DFT results

hydroxylated monoclinic HfO2(-111), with 2.3 terminal OH and 2.3 bridging OH per nm², then modified (OH replaced by Cl: 0.8 per nm²), recoil ejection of Hf from the surface, kick along the outward normal to the Hf atom, which has 6 Hf-O and 1 Hf-Cl bonds to the surface and lies 1.91 Å below the highest atom, 1.31 nm² cell at 0 K; r²SCAN (remark: not checked against measurements); rigid dissociation energy for loss of neutral Hf (no atoms relaxed) 24.94 eV
clean Cu(110) surface after addition of 16.7 Cl/nm², recoil ejection of Cu from the surface, kick along the outward normal to the Cu atom, which has 2 Cu-Cu and 4 Cu-Cl bonds to the surface and lies 1.65 Å below the highest atom, 0.72 nm² cell at 0 K; r²SCAN (remark: this method missed its lab check on differences between elements' cohesive energies); rigid dissociation energy for loss of neutral Cu (no atoms relaxed) 4.37 eV
initially bare Mo(110), then modified (added F: 3.6 per nm²), recoil ejection of MoF from the surface, kick along the outward normal to the group MoF as a whole with ligands that it shared with its neighbours, which has 10 Mo-Mo and 2 F-Mo bonds to the surface and whose Mo lies 1.43 Å below the highest atom, 0.84 nm² cell at 0 K; RPBE on r2SCAN geometries (remark: the same calculation in r2SCAN missed its lab check on differences between elements' cohesive energies); frozen-geometry removal energy E_rem of neutral MoF 7.98 eV
H-terminated Si(111) with an additional 6.9 H per nm², recoil ejection of H from the surface, kick along the outward normal to the H atom, which has 1 H-Si bond to the surface and is outermost, 1.15 nm² cell at 0 K; RPBE on r2SCAN geometries (remark: the same calculation in r2SCAN missed its lab check on differences between elements' cohesive energies); rigid dissociation energy for loss of neutral H (no atoms relaxed) 3.69 eV
a-InGaZnO4 with OH (reconstructed) + 5.2 HF nm⁻², recoil ejection of Zn(OH2) from the surface, kick along the outward normal to the group Zn(OH2) as a whole, which has 2 Zn-O and 2 Zn-F bonds to the surface and whose Zn lies 2.09 Å below the highest atom, 1.16 nm² cell at 0 K; r²SCAN (remark: not checked against measurements; a learned potential made the glass); frozen-geometry removal energy E_rem of neutral Zn(OH2) 10.11 eV
Si0.5Ge0.5(100)-(2 × 1) with singly H-capped dimer atoms and 13.1 × 10¹⁴ cm⁻² of added O, recoil ejection of OH from the surface, kick along the outward normal to the group OH as a whole, which has 1 O-Si bond to the surface and whose O lies 0.26 Å below the highest atom, 1.22 nm² cell at 0 K; r2SCAN+rVV10 on r2SCAN geometries (remark: not checked against measurements); frozen-geometry removal energy E_rem of neutral OH 5.89 eV
SiO2 in the α-cristobalite phase with 4.9 Cl atoms per nm² on its (101) facet, recoil ejection of SiCl from the surface, kick along the outward normal to the group SiCl as a whole, which has 3 Si-O bonds to the surface and whose Si lies 1.88 Å below the highest atom, 1.63 nm² cell at 0 K; HSE06 on r2SCAN geometries (remark: not checked against measurements); frozen-geometry removal energy E_rem of neutral SiCl 15.65 eV
reconstructed a-Si3N4 surface with NH2 and NH groups, further modified with 3.4 HF per nm², recoil ejection of SiF(NH2) from the surface, kick along the outward normal to the group SiF(NH2) as a whole, which has 2 Si-N bonds to the surface and whose Si lies 2.02 Å below the highest atom, 1.16 nm² cell at 0 K; RPBE on r2SCAN geometries (remark: not checked against measurements; a learned potential made the glass); frozen-geometry removal energy E_rem of neutral SiF(NH2) 7.21 eV
clean Ge(100)-p(2×2) buckled-dimer surface after addition of 0.8 O atoms per nm², recoil ejection of O from the surface, kick along the outward normal to the O atom, which has 2 O-Ge bonds to the surface and is outermost, 1.28 nm² cell at 0 K; PBEsol on r2SCAN geometries (remark: the same calculation in r2SCAN missed its lab check on differences between elements' cohesive energies); rigid dissociation energy for loss of neutral O (no atoms relaxed) 6.55 eV
initially bare Al(110), then modified (added F: 6.7 per nm²), recoil ejection of F from the surface, kick along the outward normal to the F atom, which has 1 F-Al bond to the surface and is outermost, 0.90 nm² cell at 0 K; r²SCAN (remark: this method missed its lab check on differences between elements' cohesive energies); rigid dissociation energy for loss of neutral F (no atoms relaxed) 7.23 eV